Computed values

LAK on r2SCAN geometries gives an In atom (bonded to 6 O; 3.02 Å from the defect) at interstitial H (charge -1; as a hydroxyl; nearest metals Zn at 2.3 Å, Zn at 2.6 Å, Zn at 2.6 Å, In at 2.7 Å and Ga at 3.0 Å) in amorphous In-Ga-Zn oxide (In:Ga:Zn = 5:1:3) (remark: such values missed their lab check, which had only other elements; a learned potential made the glass; it may ionize in a larger cell; metals trap two of the electrons, and in HSE06 such forms are almost never as stable as charge +1) a nuclear quadrupole interaction constant C_Q(¹¹⁵In) of -82 MHz.